Simulation summary

SCAN+rVV10 predicts that Au substituting for Cu (next to 3 Ca and 6 Mg) in CaMgCu [P31m] (1 in 18) (remark: doubtful: it includes the strain energy of another functional's geometry) has a substitution energy of -1.99 eV.
HSE06 gives Ga substituting for In in ScInMn2O6 [R3] (1 in 4) (remark: doubtful: it includes the strain energy of another functional's geometry) a substitution energy of -0.33 eV.
PBEsol gives Al substituting for Ga (site 2 of 7) in InGa7N8 [Pm] (1 in 14) a substitution energy of -1.71 eV.
r²SCAN predicts that Cd_Ag in chalcopyrite AgGaSe2 (1 in 10) has a substitution energy of 0.31 eV.
r2SCAN+SOC predicts that Ba_Sr in Sr2CaPt7Si2 [#12] (1 in 6) (remark: doubtful: it includes the strain energy of another functional's geometry) has a substitution energy of 0.38 eV.
r2SCAN+rVV10 predicts that Fe substituting for Ru in NaBa3RuO6 [R-3c] (1 in 4) (remark: not the ground state) has a substitution energy of 0.03 eV.
r²SCAN predicts that P_O in YCu3O4 [#223] (1 in 16) has a substitution energy of 4.07 eV.
r²SCAN predicts that S substituting for As (site 3 of 4) in In3Al3N2As4 [P3m1] (1 in 12) has a substitution energy of -0.83 eV.
HSE06 gives In_Pb (site 2 of 3) in ordered PbSe0.75Te0.25 [#44] (1 in 16) (remark: doubtful: it includes the strain energy of another functional's geometry) a substitution energy of 0.50 eV.
SevenNet-l3i5 (machine-learned potential) predicts that Ta_V (next to 2 Ti, 3 V and 9 W) in Ti2V5W5 [#156] (1 in 15) has a substitution energy of -0.08 eV.
HSE06 gives Fe_Cu (site 3 of 3) in Y4CoCu3 [#25] (1 in 12) (remark: doubtful: it includes the strain energy of another functional's geometry) a substitution energy of 2.54 eV.
HSE06 gives Al substituting for Mn in Mg3MnO4 [Cmmm] (1 in 8) (remark: doubtful: it includes the strain energy of another functional's geometry) a substitution energy of 0.92 eV.
vdW-DF2 predicts that Cd substituting for Ag in LiAgAl2Se4 [I-42m] (1 in 5) has a substitution energy of 0.54 eV.
HSE06 gives W_Mo (next to 6 Al and 8 Mo) in Mo4Al3 [#139] (1 in 20) a substitution energy of 0.27 eV.
r²SCAN predicts that Sn substituting for Ga in a sheet of RhGaSe3 (1 in 4) has a substitution energy of 1.02 eV.
HSE06 predicts that C_O (site 4 of 4) in andalusite (Al2SiO5) (1 in 20) has a substitution energy of 9.03 eV.
LDA predicts that In_Mo (site 3 of 3) in Mo7CrN8 [#156] (1 in 14) (remark: doubtful: it includes the strain energy of another functional's geometry) has a substitution energy of 4.74 eV.
r²SCAN gives W_Ti in ZrTi2H4 [#227] (1 in 16) (remark: doubtful) a substitution energy of 1.34 eV.
PBEsol gives Sr_La in LaAg4Zn [#216] (1 in 4) a substitution energy of 0.33 eV.
r²SCAN gives K substituting for Rb in RbBeCl3 [C2/m] (1 in 6) a substitution energy of 0.14 eV.
r2SCAN+SOC gives Hf_Zr in Zr4RhGe [#97] (1 in 16) (remark: doubtful: it includes the strain energy of another functional's geometry) a substitution energy of 0.09 eV.
PBEsol predicts that F substituting for C in V2GaC [P63/mmc] (1 in 8) has a substitution energy of 0.95 eV.
r²SCAN gives In substituting for Ge (site 1 of 2) in Pd2Ge [P31m] (1 in 9) a substitution energy of 0.68 eV.
r²SCAN predicts that Ge_Sb (site 4 of 7) in InGa5AlSb7 [#8] (1 in 21) has a substitution energy of 0.64 eV.
GAM gives Hg_Zn in Ag2ZnF5 [#9] (1 in 4) (remark: doubtful: it includes the strain energy of another functional's geometry) a substitution energy of 2.61 eV.
PBEsol predicts that Sn_Ga in GaB4P5 [#160] (1 in 4) has a substitution energy of 2.20 eV.
r²SCAN predicts that Sr_Y (8-fold site) in Y3TaO7 [#63] (1 in 12) (remark: doubtful: the cell's symmetry or starting geometry may have kept it from a lower structure) has a substitution energy of 4.05 eV.
HSE06 gives Ru substituting for Hf in Hf2Ge [I4/mcm] (1 in 16) a substitution energy of 1.41 eV.
WC gives Bi_Cd in MgCdSi2P4 [#82] (1 in 4) (remark: doubtful: it includes the strain energy of another functional's geometry) a substitution energy of 2.15 eV.
PBEsol predicts that In substituting for Sb in BaSbAs2 [C2/m] (1 in 8) has a substitution energy of 0.42 eV.
PET-OMat-S+D3(BJ) (machine-learned potential) predicts that W_Ga in 2H beta-GaSe (1 in 16) has a substitution energy of 3.77 eV.
PBEsol predicts that Pd_Rh in WRh3 [#194] (1 in 18) has a substitution energy of 0.47 eV.